When MnCuP (No. 189) is calculated with MACE-MPA-0 (machine-learned potential) (remark: doubtful: it relaxed to a cell whose proportions differ from the given one's by over 8%; without LO-TO splitting), the maximum zone-center phonon frequency (no LO-TO splitting) is 321 cm-1.
When HgCdSSe (No. 156) is calculated with Stillinger-Weber (force field), the shear modulus (VRH average) is 28.10 GPa, the Hill Young's modulus EH is 72.62 GPa, the single-crystal elastic constant C11 is 98.07 GPa, the single-crystal elastic constant C12 is 40.37 GPa, the single-crystal elastic constant C13 is 36.46 GPa and the single-crystal elastic constant C33 is 102.1 GPa.
We ran DFT-r2SCAN on SrCaO2 (R-3m) (remark: without LO-TO splitting) and found that its maximum zone-center phonon frequency (no LO-TO splitting) is 457 cm-1.
We ran SevenNet-0 (machine-learned potential) on cubic columbium carbide (remark: without LO-TO splitting) and found that its maximum zone-center phonon frequency (no LO-TO splitting) is 383 cm-1. In the lab, it shows a zone-centre TO phonon of 17 THz (zone-centre optical mode, TO and LO not distinguished).
When AlScSi₂O₇ (No. 5) is calculated with MACE-MPA-0 (machine-learned potential), the compression modulus is 167 GPa.
We ran WC on Al4P3As (R3m) (+1% uniaxial strain along [11-20], other dimensions held) and found that its harmonic average of the effective mass of holes over crystal directions is 0.370 m_e.
We ran DFT-PBEsol on Al₂ZnNiZr₂ (No. 12) (biaxially strained by -3% in the (001) plane) and found that its first-shell Zr bond distance (max.) is 3.436 Å and its strain along the (001) plane normal is 2.712 %.
We ran DFT-PBEsol on fluorite PrO₂ (No. 225) (P = 12 GPa) (remark: without LO-TO splitting) and found that its maximum zone-center phonon frequency (no LO-TO splitting) is 478 cm-1.